Computed values

Compound	System	Method	Remark	Result
the reaction MoCp2Cl2* → Mo(cyclo[CCHCHCHCH])CpCl2* + H* on Mo(110) precovered with 6.8 Cl per nm²	1.75 nm² cell	RPBE//rev-vdW-DF2	any barrier to entering the layer is left out	transition-state level on the energy profile, with the gas-phase reactant as zero 1.72 eV
a-InGaZnO (In:Ga:Zn = 2:1:1)	In atom (bonded to 6 O; 3.28 Å from the defect) at an O vacancy holding one H (charge -1; as H on metal; the missing O was bonded to 1 In, 1 Ga and 1 Zn; nearest metals Ga at 1.5 Å, In at 1.9 Å, Zn at 2.4 Å, Ga at 3.4 Å and Ga at 3.6 Å)	HSE06 on r2SCAN geometries	such values missed their lab check, which had only other elements; a learned potential made the glass; it may ionize in a larger cell; metals trap two of the electrons, and in HSE06 such forms are almost never as stable as charge +1	¹¹⁵In NQCC (C_Q) 226 MHz
transfer of one hydrogen atom from CH$_3$OH* to the surface, leaving CH$_2$OH*, on Rh(211) initially covered with 1.7 EtCp groups/nm²	supercell area of 1.78 nm²	optB88-vdW//rev-vdW-DF2	not checked against measurements	ΔE of reaction with adsorbates at infinite separation -0.18 eV
gaseous SiCl2(OEt)	name: dichloro(ethoxo)silicon	G0W0@ωB97X-D3(BJ)//ωB97X-D3(BJ)	not checked against measurements	binding energy of occupied level 19 counted down from the HOMO, degenerate levels counted once 24.8 eV; binding energy of occupied level 20 counted down from the HOMO, degenerate levels counted once 25.2 eV; binding energy of occupied level 21 counted down from the HOMO, degenerate levels counted once 25.8 eV; binding energy of occupied level 22 counted down from the HOMO, degenerate levels counted once 31.8 eV
Hf3≡O• dangling bond near the a-HfO$_2$/1L WS$_2$ interface	1.8 Å into the amorphous HfO2 from interface 1, total charge 0, reaction: O-H + H′2 → O-H′ + HH′	HISS	one path at one site in one model; an end point may not be fully relaxed; the path dips below its start; not checked against measurements	reaction energy ΔE$_r$ (E$_{FS}$ − E$_{IS}$) 0.00 eV
Si(100)-(2×1), with one OH and one H on each dimer, and every OH on the same side of the row	C atom (bonded to 3 H and Al) of intact adsorbed AlMeCl2, coverage 0.85 per nm²	HSE06 ΔSCF on r2SCAN+rVV10 geometries	its lab check passed, but had no case like this; the surface is metastable, as it has a lower form	C 1s BE (vs. E$_{vac}$ of the adsorbate-free surface, one-point calibration to experiment) 288.27 eV
baddeleyite (ZrO$_2$)	fluorine–carbon defect pair (FO–CO), charge 0, spin 1/2, on the O site with 4 Zr at a mean 2.21 Å and the O site with 3 Zr at a mean 2.09 Å, about C1 symmetry, nucleus: Zr with 5 O at 2.03 to 2.30 Å, 1 C at 2.20 Å and 1 F at 2.35 Å, 2.2 Å from the atom with the most spin	DD-PBE0 on HSE06 geometries	this charge is never the stable one; the isotropic part lacks core polarization	axial hyperfine parameter b of ⁹¹Zr (defined by A∥ = a + 2b) -6.00 MHz
amorphous InGaO_x (In/Ga = 1/1)	O atom (bonded to 3 Ga; 2.63 Å from the defect) at an O vacancy with one H 2.4 Å away (charge -1; as H on metal; the missing O was bonded to 1 In and 2 Ga; the metals nearest to the vacant site are Ga at 1.3 Å, In at 1.9 Å, Ga at 2.2 Å, Ga at 3.6 Å and In at 3.6 Å)	LAK on r2SCAN geometries	such values missed their lab check; a learned potential made the glass; metals trap two of the electrons, and in HSE06 such forms are almost never as stable as charge +1; the sign means little, as η is near 1	oxygen-17 quadrupolar coupling C_Q 5.03 MHz